WC run on Mg4CuPdGe2 in P-6m2, -1% uniaxial strain along [1-100] finished: DOS within ~0.2 eV of E_F = 0.344 states/eV per atom
rVV10 run on Ti₄AlSnC₂ in P6̄m2, on the lattice of Ti4AlGeC2 finished: DOS within ~0.2 eV of E_F = 0.348 states/eV per atom
DFT (PBEsol) run on Nb4P5 in I4/m finished: volume per atom = 17 Å^3/atom
PBEsol+D3(BJ) run on ZnGa2S2TeSe in P1 finished: harmonic mean of the directional hole effective masses = 0.336 mₑ
MACE-MPA-0 (machine-learned potential) run on Ni₅Ir in P4/mmm finished: G_Hill = 106.6 GPa, Young's modulus (Voigt–Reuss–Hill average) = 278.1 GPa, C11 = 387.9 GPa, C12 = 140.5 GPa, C13 = 192.0 GPa, C33 = 309.3 GPa
r2SCAN+rVV10 run on InAl₃STe₅ in Cm, at 4.5 GPa finished: distance from In to its farthest first-shell neighbor = 2.855 Å, volumetric strain = -11.96 %
DFT (PBEsol) run on BaLaCuS₂Se in Cmcm finished: enthalpy of formation = -1.7 eV/atom
DFT (PBEsol) run on CaP₂GeO₆ in R3̄, on the lattice of CaB2GeO6 (remark: doubtful: the cells may be in different spin or electronic states, so their differences needn't come from the stated change) finished: C11 = 349.6 GPa, C12 = 209.5 GPa, C13 = 111.0 GPa, C33 = 191.9 GPa, C44 = -0.02 GPa
DFT (r2SCAN) run on Sr₃Sc₂O₇ in I4/mmm, +1.5% biaxial strain in the (001) plane finished: volume per atom = 15 Å^3/atom
r2SCAN+D3(BJ) run on AlSbSe₂Te in P3m1 finished: ρ = 5.647 g cm⁻³, mean NN distance = 2.721 Å, a = 3.886 Å, unit cell dimension c = 9.767 Å, ⟨d_NN⟩ (Al site, 6-fold coordination) = 2.633 Å
DFT (r2SCAN) run on Ta₄Al₂₃ in P6₃/mmc, on the lattice of V4Al23 finished: mean NN distance = 2.645 Å, ⟨d_NN⟩ (Ta site, 12-fold coordination) = 2.701 Å
DFT (PBEsol) run on VZnCd₂In₃ in C2/m finished: volume per atom = 21 Å^3/atom